Q: What does r2SCAN give for CsTaNbS4 [Pm]?
A: The volumetric mass density is 5.13 g/cm^3, the E_compound − E_competing phases is -14 meV atom⁻¹, the cohesive energy of the solid is 5.29 eV per atom and the N(E_F) is 0.35 per eV per atom.